DFT results

Calculations on the point defect C_N in InN (uncharged, spin moment 1 μB per defect, 1e20 defects per cm³) with HSE06 (partly with r2SCAN force constants) + T-matrix and Boltzmann transport (remark: the same calculation in r2SCAN missed its lab check; leaves out scattering by the defect's spin or reorientation; rough, as its electronic state depends on the k-points) yield a mean defect-induced phonon scattering rate at 0.5 THz of 0.32 ns⁻¹, a mean defect-induced phonon scattering rate at 1 THz of 6.9 ns⁻¹, a mean defect-induced phonon scattering rate at 1.5 THz of 53 ns⁻¹, a mean defect-induced phonon scattering rate at 2 THz of 99 ns⁻¹, a mean defect-induced phonon scattering rate at 3 THz of 41 ns⁻¹ and a mean defect-induced phonon scattering rate at 4 THz of 27 ns⁻¹.